Simulation summary

According to HSE06, polar orthorhombic ZrO2 (space group Pca2_1) with 6.25% of the cations replaced by Ge and 6.25% by Ti (stress-free, one Zr28Ge2Ti2O64 SQS, monodomain, 1 = long axis, 3 = polarization direction with fluorite as the nonpolar reference) (remark: not checked against measurements; the polar phase is strongly distorted) has an elastic constant C11 of 209 GPa, an elastic constant C22 of 384 GPa, an elastic constant C33 of 362 GPa, an elastic constant C23 of 140 GPa, an elastic constant C13 of 47 GPa and an elastic constant C12 of 110 GPa.

At the PBEsol level, polar orthorhombic HfO2 (space group Pca2_1) with 6.25% of the cations replaced by Ca and 12.5% by Nb (stress-free, one Hf26Nb4Ca2O64 SQS, monodomain, 1 = long axis, 3 = polarization direction with fluorite as the nonpolar reference) (remark: not checked against measurements; linear only in small strains) shows an elastic constant C11 of 342 GPa, an elastic constant C22 of 376 GPa, an elastic constant C33 of 374 GPa, an elastic constant C23 of 128 GPa, an elastic constant C13 of 113 GPa and an elastic constant C12 of 134 GPa.

According to PBEsol, polar orthorhombic (Pca21) HfO2 with Be on 3.12% of the cation sites and compensating vacancies on 1.56% of the O sites ((111) film at -2% biaxial strain, one quasi-random Hf31BeO63 cell, single domain, axis 1 the long one and 3 along the polarization as counted from fluorite) (remark: not checked against measurements) has an elastic constant C11 of 405 GPa, an elastic constant C22 of 388 GPa, an elastic constant C33 of 360 GPa, an elastic constant C23 of 133 GPa, an elastic constant C13 of 135 GPa and an elastic constant C12 of 173 GPa.

At the r2SCAN level, polar orthorhombic ZrO2 (space group Pca2_1) with 6.25% of the cations replaced by Zn and 6.25% by W (stress-free, one Zr28Zn2W2O64 SQS, monodomain, 1 = long axis, 3 = polarization direction with fluorite as the nonpolar reference) (remark: not checked against measurements) shows an elastic constant C11 of 268 GPa, an elastic constant C22 of 350 GPa, an elastic constant C33 of 355 GPa, an elastic constant C23 of 113 GPa, an elastic constant C13 of 72 GPa and an elastic constant C12 of 97 GPa.